Calculations on rhombohedral SrMg2Cu2Sn2 [No. 166] with GGA-PBEsol yield an atomic volume of 21.9 A^3/atom.
Calculations on tetragonal Y2ScAu2 [No. 127] with PET-OMAD-S (machine-learned potential) yield an atomic volume of 23.2 A^3/atom.
Calculations on cubic WCrFeAl [No. 216] with GGA-PBEsol yield an atomic volume of 12.6 A^3/atom.
Calculations on Rb2NaLiTe2 [P-4m2] with GGA-PBEsol yield an atomic volume of 34.1 A^3/atom.